Calculated properties

crystal; space group; theory; largest atomic moment [μB]; magnetisation [T]; size of the spin polarisation at Fermi level [%]; lead of parallel spins over the best other order [meV per magnetic atom]
CoCrSb2; P-3m1; r2SCAN; 3.18; 0.54; 44; 41